monoclinic Ba2Ir2BGe2 (C2/m, no. 12) by r2SCAN → density of states within about 0.2 eV of the Fermi energy 0.336 states/eV per atom
tetragonal LaSnSe(100) slab (P4/nmm, no. 129), film thickness 12.5 Å by r2SCAN+SOC → density of states within about 0.2 eV of the Fermi energy 0.533 states/eV per atom
monoclinic Sc2Cu2Zn3 (C2/m, no. 12) by LDA → density of states within about 0.2 eV of the Fermi energy 0.623 states/eV per atom
monoclinic V2MoTe6 (C2/m, no. 12) by HSE06+D3(BJ) → density of states within about 0.2 eV of the Fermi energy 0.219 states/eV per atom
hexagonal CaLaRh4In2(11-20) slab (P-6m2, no. 187), film thickness 6.8 Å by HSE06 → density of states within about 0.2 eV of the Fermi energy 0.647 states/eV per atom
rhombohedral ScCl (R-3m, no. 166), two-dimensional crystal, 1L by TM → density of states within about 0.2 eV of the Fermi energy 1.752 states/eV per atom
BaZn2Bi2 (P-3m1), (10-11) surface, 7.2 Å film by PBEsol → density of states within about 0.2 eV of the Fermi energy 0.056 states/eV per atom
LaO (I-43m), (001) surface, 11.1 Å film by HSEsol → density of states within about 0.2 eV of the Fermi energy 0.389 states/eV per atom